Simulation summary

With r2SCAN meta-GGA, we obtain for TaNiPt2 (space group Pmmn) a density of 18.06 g/cm³, an energy above competing phases of -46 meV/atom, a cohesive energy of 6.69 eV/atom and a states at Fermi level of 0.47 per eV per atom.
In the lab, BP (F-43m) shows a shear modulus of 136 GPa and a Young's modulus of 324 GPa. With r2SCAN meta-GGA, we obtain for wurtzite boron monophosphide a shear modulus of 174 GPa and a Young's modulus of 389 GPa.
Calculations on AlCa2Zn7 (space group #115) with r2SCAN meta-GGA yield a formation energy of -0.27 eV/atom.
Experimentally, K0.25Na0.75AlSiO4 (nepheline, P63) has a bulk modulus of 48.9 GPa (298 K, adiabatic). With r2SCAN+rVV10, we obtain for ordered K0.25Na0.75AlSiO4 (space group #4) a bulk modulus of 53 GPa.
With r2SCAN+rVV10, we obtain for Ca2P2Sr (space group #164) a bulk modulus of 45 GPa.
With r2SCAN+U, we obtain for O7Sc3W (space group #20) a density of 5.69 g/cm³ and an energy above competing phases of 76 meV/atom.
With r2SCAN+rVV10, we obtain for BeGeAs2 (space group I-42d) a density of 4.90 g/cm³, an energy above competing phases of -66 meV/atom and a cohesive energy of 3.76 eV/atom.
With r2SCAN+rVV10, we obtain for the (010) surface of As2CdGeK (space group #2) a surface energy of 0.44 J/m2.
With HSE06 hybrid DFT, we obtain for O25PTa9 (space group #82) a calculated band gap of 4.35 eV.
With r2SCAN+U, we obtain for Al2F9V (space group #164) (remark: the magnetic order is undecided) a largest atomic moment of 1.54 μB, a magnetisation of 0.15 T and a lead of parallel spins over the best other order of 0.0 meV per magnetic atom.
With r2SCAN meta-GGA, we obtain for the (11-20) surface of C36 NbZn2 (space group P63/mmc) a surface energy of 2.06 J/m2.
With r2SCAN meta-GGA, we obtain for the (113) surface of FePt6Zn (space group #123) a surface energy of 1.93 J/m2.